DFT results

Crystal  Symmetry  Case  Method  Remark  Result
amorphous ternary oxide containing gallium and zinc in a mole ratio of 1 to 5  -  O atom (neighbours Ga at 1.77 Å (which has 3 O), Zn at 1.96 Å (4 O), Zn at 2.02 Å (4 O); 1.86 Å from the defect) at an O vacancy (charge +2; the missing O was bonded to 1 Ga and 2 Zn; nearest metals Zn at 2.0 Å, Ga at 2.0 Å, Zn at 2.5 Å, Zn at 3.2 Å and Ga at 3.2 Å)  LAK with a full core hole on r²SCAN geometries  such values missed their lab check; a learned potential made the glass  O K-edge XAS onset shift vs. the same atom in the defect-free structure -1.24 eV; O K-edge NEXAFS centroid shift referenced to the same atom without the defect 0.22 eV
wurtzite GaN  P63mc  pair made of Ga-site In and H at an interstitial site, global-minimum configuration found for each charge state  r2SCAN  not checked against measurements  lowest diagonal component of the elastic dipole tensor in its principal axes, for charge state +1 and a Fermi level at the valence band edge (positive if it swells the crystal) 10.4 eV; intermediate principal double-force moment of the defect (elastic dipole, positive = expansive), charge +1, Fermi level at the top of the valence band 13.7 eV; largest principal value of the elastic dipole tensor in charge state +1 with the Fermi level at the VBM (positive for lattice expansion) 16.3 eV
α-Al2O3  -  pair made of O-site F and Al-site Hf, charge +1, spin 1/2, about C1 symmetry, nucleus: O with 4 Al at 1.88 to 2.04 Å, 3.03 Å from the atom with the most spin  HSE06  -  ¹⁷O A-tensor eigenvalue of smallest magnitude -28.8 MHz; ¹⁷O HFC principal value Aii (second largest in magnitude) -29.0 MHz; ¹⁷O principal hyperfine coupling constant (largest in magnitude) -37.5 MHz; core-polarisation term of the isotropic ¹⁷O HFCC 1.56 MHz
diamond-cubic Ge  -  pair made of Sn at a substitutional site and H at an interstitial site, at the measured lattice, charge 0, spin 1/2, about C3v symmetry, nucleus: Ge with 3 Ge at 2.43 to 2.45 Å and 1 Sn at 2.60 Å, 2.6 Å from the atom with the most spin, mean of 3 alike  r²SCAN on HSE06 geometries  this charge is never the stable one; sensitive to the k-mesh; rough, as it's sensitive to the k-mesh; the isotropic part lacks core polarization  ⁷³Ge Fermi contact hyperfine interaction -6.01 MHz; anisotropic ⁷³Ge hyperfine coupling constant b (A∥ = a + 2b) -1.47 MHz
zinc-blende CdS  F-43m  Li at an interstitial site  DD-RSH-CAM  -  closest lithium–sulfur distance, charge state +1 2.45 Å
sublimation 1/2 Ga2(C11H23NO3)2(Me)2(s) → GaC12H26NO3(g) (C11H23NO3 has SMILES COCCN(CC(C)(C)[O-])CC(C)(C)[O-])  -  molecular crystal (hypothetical), prototype: Al analogue, space group: P-1, f.u. per primitive cell: 1  rev-vdW-DF2  this method missed its lab check on differences between like compounds; this functional's sublimation energies depend on the pseudopotentials  static sublimation energy without vibrational contributions 160.7 kJ/mol; molar sublimation enthalpy Δ_subH_m(298 K) 155.1 kJ/mol
α-quartz SiO2  P3221  pair made of Si-site Ga and Si-site Zr, charge 0, spin 1/2, about C1 symmetry, nucleus: Si with 4 O at 1.60 to 1.62 Å, 3.46 Å from the atom with the most spin  PBEsol on HSE06 geometries  HSE06, which gave the structure, may spread the hole too far  Voronoi spin population of the atom 0.000 electrons
bare α-MoO3(010)  -  ligand transfer O* + WOF4 → O-WOF3* + F*, which hands F to a top Mo atom (originally bonded to 6 O), 1.29 nm² cell  RPBE//r²SCAN+rVV10  not checked against measurements; the slab may be too thin  binding energy of the reactant on the surface before reaction (negative if bound) 0.22 eV; reaction energy referenced to the separated reactants 1.63 eV; lowest reaction energy found among the sites, separated reactants to product 1.37 eV